SrScPt₂Ga₂ in P3̄m1 | vdW-DF2 | K_0 69 GPa
Mg₂SnSiAs₄ in I4̄, (100) biaxial strain, ε = +2% | GLLB-SC | effective mass of electrons 0.13 m_e
Cd₂Zn₃S₂Se₃ in Imm2 | r²SCAN | arithmetic mean of the Voigt and Reuss shear moduli 23.25 GPa | E_VRH 62.17 GPa | Poisson's ratio from the Hill-averaged bulk and shear moduli 0.337 | isotropic aggregate V_P 4.319 km s⁻¹ | polycrystalline transverse sound velocity 2.142 km s⁻¹
Y₂RuZnC in P4/mmm | r²SCAN | lattice parameter a 4.952 Å | lattice constant c 3.870 Å | crystal density 6.234 g/cm3 | ⟨d_NN⟩ 2.393 Å | minimum first-shell coordination distance d_min of C 1.935 Å | longest C–neighbour distance in the first coordination sphere 1.935 Å
MnFe11Ag4Pd2Ni2 in I4mm | BEEF-vdW | net magnetization 1.7 Bohr magnetons per atom
Au₅Cd in P6̄2m | LDA | ΔH_f -0.1 eV/atom
Sc₄Co₂NiZn in R3̄m, under uniaxial strain of +4.5% in the [11̄00] direction, other dimensions fixed | r²SCAN (remark: doubtful) | elastic strain energy 16.41 meV per atom
NbAg₂ in P6/mmm, +1.12% [0001]/[11̄00] shear strain | HSE | density of states N(E) averaged over approximately E_F ± 0.2 eV 0.208 states/eV per atom | average electron speed at the Fermi level 6.545 10⁵ m/s | elastic strain energy 0.278 meV per atom | tangential stress 0.452 GPa
Pt₂CuGa in P4/mmm | GGA-PBEsol | ΔH_f -0.5 eV/atom
CuCdHgGaS₄ in I4̄, cell parameters taken from CuCdHgGaSe₄ | HSE | calculated energy gap 1.0 eV
BiMoN₃ in Ama2, [100] axis strained uniaxially by +2% | HSE | longest N–neighbour distance in the first coordination sphere 2.072 Å | average lateral strain -0.866 %
GaAlBAs₃ in Cm | SevenNet-0 (machine-learned potential) | arithmetic mean of the Voigt and Reuss shear moduli 30.57 GPa | E_VRH 80.63 GPa | Poisson's ratio from the Hill-averaged bulk and shear moduli 0.319 | empirical-model Hv 4.615 GPa | isotropic aggregate V_P 4.993 km s⁻¹ | polycrystalline transverse sound velocity 2.575 km s⁻¹